Calculated properties

Compound, Space group, Case, Method, Remark, Result
Si, No. 227, "(100) cleavage with Bi replacing Si atoms at the fracture plane, Bi coverage 1.69 atoms nm⁻² or 1 per 4 primitive 1×1 cells, no net cell charge, cleavage through a 1.36 Å interlayer gap", r2SCAN, on a k-mesh that may miss the band edges, calculated Eg in the large-separation limit of rigid cleavage 0.00 eV
Ga2O3, No. 12, "(100) cleavage, β-Ga₂O₃ prototype, setting b < c < a, β = 104°, O/O terminations, atomic plane spacing of 1.83 Å at the cut", r2SCAN, on a k-mesh that may miss the band edges, calculated Eg with the two halves rigidly pulled apart by 0.15 Å 2.91 eV; calculated Eg with the two halves rigidly pulled apart by 0.3 Å 2.84 eV; calculated Eg with the two halves rigidly pulled apart by 0.38 Å 2.81 eV; calculated Eg with the two halves rigidly pulled apart by 0.45 Å 2.78 eV; calculated Eg with the two halves rigidly pulled apart by 0.6 Å 2.71 eV; calculated Eg with the two halves rigidly pulled apart by 0.8 Å 2.64 eV
AlN, No. 186, "WZ, [10-11] tension, other σij = 0", HSE06 on r²SCAN geometries, on a coarse k-mesh that may miss the band edges, band-gap energy at the highest point of the r2SCAN stress–strain curve 3.56 eV
the (011) twin boundary in monoclinic HfO2, -, -, HSE06, "from thin grains and few k-points, so it can be tenths of an eV off; the two grains' band edges are offset, which narrows the gap; may depend on the cell's size", "calculated Eg 5.44 eV; E_HOMO − E_VBM,bulk 0.03 eV; lowest unoccupied level relative to the bulk CBM 0.27 eV"
SiO2, No. 152, "alpha-quartz form, pure shear stress on (11-20) along [0001], cell otherwise relaxed", HSE06 on r²SCAN geometries, "the indices depend on the axes' setting, which may be turned 180° about c from the usual one; on a coarse k-mesh that may miss the band edges", band-gap energy at the highest point of the r2SCAN stress–strain curve 7.51 eV
symmetric Σ17 (334) tilt boundary about [1-10] in rock-salt-structured MgO, -, -, HSE06, "from thin grains and few k-points, so it can be tenths of an eV off", "calculated Eg 5.11 eV; E_HOMO − E_VBM,bulk 0.48 eV; lowest unoccupied level relative to the bulk CBM -0.96 eV"
GaN, P63mc, "cleavage on the (10-10) plane, wurtzite structure, cut between atomic planes 1.84 Å apart, with Ga and N outermost on both sides", r2SCAN, on a k-mesh that may miss the band edges, calculated Eg in the large-separation limit of rigid cleavage 0.94 eV
Ge, No. 227, "under uniaxial tension along [210], all other stress components relaxed", HSE06 on r²SCAN geometries, on a coarse k-mesh that may miss the band edges, band-gap energy at the highest point of the r2SCAN stress–strain curve 0.00 eV